Calculated properties

Task: estimate the rev-vdW-DF2//r2SCAN+rVV10 result for the reaction SiCl2(g) + Cl* → SiCl3* (insertion in a surface bond) at a surface Si atom on Cl-passivated Si(110) (in-plane supercell area 1.25 nm²) (remark: not checked against measurements; includes the strain of a crowded layer).
Answer: Ea from the adsorbed state 1.19 eV, ΔE‡ measured from the infinitely separated reactants 0.86 eV, energy barrier of the reverse step 1.63 eV and energetic span of the reaction path (largest rise from any state to a later one) 1.19 eV